Compound & Symmetry & Case & Method & Remark & Result \\
\hline
the reaction Si2Cl6* → SiCl2SiCl3* + Cl* on C54-TiSi2(131) & - & - & non-spin-polarized r²SCAN+rVV10//rev-vdW-DF2 & the same calculation in rev-vdW-DF2 missed its lab check; these minima needn't be the lowest & activation barrier of the forward step, referenced to the local minimum just before the saddle point 0.146 eV; intrinsic reverse barrier from the local minimum adjoining the transition state on the product side 1.421 eV \\
zircon-type ZrSiO$_{4}$ & - & nearest-neighbor Al$_{Si}$–V$_{O}$ pair, charge 0, spin 1/2, about Cs symmetry, nucleus: Zr with 7 O at 2.07 to 2.25 Å, 3.69 Å from the atom with the most spin & DD-PBE0 on HSE06 geometries & the isotropic part is numerically unsure by about 3 MHz; the isotropic part lacks core polarization & a$_{iso}$(⁹¹Zr) -36.9 MHz \\
amorphous InGaZnO4 of low density (5.24 g/cm³) & - & O atom (bonded to 2 In and 1 Zn; 3.72 Å from the defect) at interstitial H (charge +1; as a hydroxyl; nearest metals Zn at 2.5 Å, Zn at 2.6 Å, Ga at 3.3 Å, Zn at 3.4 Å and In at 3.4 Å) & r²SCAN & not checked against measurements; a learned potential made the glass; includes a lasting rearrangement of the glass; without the cell's charged background, about 0.2 eV higher per unit of positive charge; with the core hole its sign may differ & initial-state chemical shift of the O 1s binding energy from its mean in the defect-free film -0.27 eV; defect-induced initial-state shift in the O 1s binding energy of the same atom -0.05 eV \\
polar orthorhombic HfO$_{2}$ & No. 29 & nearest-neighbor Ti$_{Hf}$–Zr$_{Hf}$ pair, charge -2, spin 1, about C1 symmetry, nucleus: Hf with 7 O at 2.06 to 2.23 Å, 3.38 Å from the atom with the most spin & DD-PBE0 on HSE06 geometries & the electron may be partly the host's own & spin density integrated over the atom's Voronoi cell 0.010 electrons \\
amorphous In-Ga-Zn oxide (In:Ga:Zn = 1:1:2) & - & O atom (bonded to 2 In, 1 Ga and 1 Zn; 3.53 Å from the defect) at an O vacancy with one H 4.3 Å away (charge -1; as H on metal; the missing O was bonded to 2 In and 2 Zn; the metals nearest to the vacant site are In at 1.7 Å, Zn at 1.9 Å, Zn at 2.0 Å, Zn at 2.6 Å and Zn at 3.3 Å) & HSE06 on r²SCAN geometries & such values missed their lab check; a learned potential made the glass; it may ionize in a larger cell; metals trap two of the electrons, and in HSE06 such forms are almost never as stable as charge +1; includes a lasting rearrangement of the glass & C_Q(¹⁷O) -3.98 MHz \\
TS-1 of Si-Si bond breaking by the OH⁻ anion in the silicon model cluster SiH(SiH$_{3}$)$_{2}$-SiH$_{3}$ in aqueous solution & - & no further explicit waters, etchant at 1 mol/L, associative path; at this point: Si-O forms & B3LYP-D4/C-PCM & - & d(Si–Si) for the bond to the leaving group 2.337 angstrom; abs(ν$_{imag}$) 85 1/cm; r(Si–O, forming) 2.987 angstrom; attack angle relative to the bond to the leaving group 70 degrees \\
In-Ga-Zn oxide (amorphous, 3:2:1 metal atomic ratio) & - & O atom (bonded to 1 Ga and 2 Zn at 1.84 to 1.97 Å), quenched, defect-free, sample ID 8 & r²SCAN & such values missed their lab check; a learned potential made the glass & C_Q(¹⁷O) -4.38 MHz; electric-field-gradient (EFG) asymmetry η 0.61 \\
stibnite (Sb$_{2}$S$_{3}$) & - & Ta$_{Sb}$, at the 4c position, 5 × S at ⟨d⟩ = 2.70 Å & HSE & a lower state may be missing; a charge may not be stable & lowest stable defect charge state -2 e \\
diamond cubic Si & No. 227 & nearest-neighbor Bi$_{Si}$–C$_{Si}$ pair, S = 1/2 center, net charge 0, symmetry ~C3v & DD-PBE0 on HSE06 geometries & - & net unpaired spin on all bismuth atoms combined 0.08 electrons; net unpaired spin on all carbon atoms combined 0.26 electrons; net unpaired spin on all silicon atoms combined 0.66 electrons \\
surface reaction N$_{2}$O* → NO* + N* over Rh(111) at a Me-amd coverage of 2.5 per nm² & - & 1.57 nm² cell, Me-amd: N,N'-dimethylacetamidinate & harmonic transition-state theory on r²SCAN+rVV10//rev-vdW-DF2 & the same calculation in rev-vdW-DF2 missed its lab check on clean surfaces' barriers; the slab's lower magnetic state isn't used & log10 k$_{fwd}$ (s⁻¹) at 200 °C 10.5; log10 k$_{fwd}$ (s⁻¹) at 300 °C 10.8; log10 k$_{fwd}$ (s⁻¹) at 400 °C 11.0; log10 of the site-normalized backward rate constant in s⁻¹ at unit coverages, 300 °C -6.2; log10 γ (reaction probability per gas-phase collision with the surface, no blocking by the layer, 300 °C) 0.0 \\
hydroxylated α-cristobalite SiO$_{2}$(101) (single silanols, 4.9 OH/nm²) & - & band of the symmetric Si-Cl stretch of Cl bonded to Si (mixed with the skeletal bend at Si bonded to C, two Cl and O; one mode per cell) at the reacting site after the step O-H* + Si(nPr)Cl3 → O-Si(nPr)Cl2* + HCl, A$_{cell}$ = 1.6 nm² & rev-vdW-DF2 & not checked against measurements; the product may have lower forms; less sure, as it couples to atoms that were held & infrared intensity per cell for polarization perpendicular to the surface 7.2 km/mol \\
cubic NbC & No. 225 & vacancy-assisted chromium migration, at a Nb lattice site with a paired Nb vacancy, rich limits bounded by the pure elements or by spontaneously forming vacancies, no competing compounds included & optB86b-vdW on r²SCAN geometries & the same calculation in r2SCAN missed its lab check; diffusion in real samples may be far faster & E$_{a}$ for diffusion, equilibrium c$_{v}$, Nb-rich 7.92 eV; E$_{a}$ for diffusion, equilibrium c$_{v}$, C-rich 7.79 eV \\
zinc blende InP & No. 216 & nearest-neighbor N$_{P}$–V$_{P}$ pair, in the energetically most favorable arrangement on its migration route & r²SCAN & a rival form or path lies close; this method missed its lab check & lowest of the three principal elastic dipole components, charge -1, Fermi level pinned to the VBM (positive = lattice dilation) -24.8 eV; intermediate principal double-force moment of the defect (elastic dipole, positive = expansive), charge -1, Fermi level at the top of the valence band -23.7 eV; P$_{1}$ in the -1 charge state for E$_{F}$ = E$_{v}$ (elastic dipole principal values ordered P$_{1}$ ≥ P$_{2}$ ≥ P$_{3}$, positive for dilatation of the crystal) -13.0 eV \\
In–O bond cleavage in InF$_{2}$(H$_{2}$O)-OIn(OH)$_{2}$(H$_{2}$O) (a cluster model of In$_{2}$O$_{3}$) by HCl in aqueous solution & - & extra explicit H2O: 3, etchant: 1 mol/L, preassociated, pathway: metal binds incoming ligand first & r²SCAN-D4/SMD//B3LYP-D4 & this method missed its lab check; the metal has fewer neighbors than in many solids, so may react far more easily than its film; the metal may hold too few waters; ωB97M-V's barriers on metals are below measured ones; forms with a further bridge, which can be much lower, were left out & largest free energy barrier at 25 °C measured from the reactants or any preceding minimum 34.7 kJ mol⁻¹; log10(k$_{Eyring}$/s⁻¹) per bond at 25 °C with 1 mol/L pre-associated etchant 6.7 \\
cubic IrAl & No. 221 & vacancy-assisted vanadium migration, occupying the Al lattice site, associated with a missing Al atom & optB86b-vdW on r²SCAN geometries & the same calculation in r2SCAN missed its lab check & Q at fixed vacancy concentration 3.17 eV \\
BaTiO$_{3}$ in the perovskite structure with 1 Y and 1 Al substituting for Ba and Ti, respectively, per 8 f.u. & - & single SQS, zero stress, space group Cm, pseudocubic a ≤ b ≤ c & r²SCAN+rVV10 & not checked against measurements & a 3.947 angstrom; b 3.947 angstrom; lattice parameter c 4.012 angstrom; volume per formula unit 62.50 Å3; average cation–anion–cation bond angle between linked octahedra 173.3 degrees; max(abs(α − 90°), abs(β − 90°), abs(γ − 90°)) 0.2 degrees \\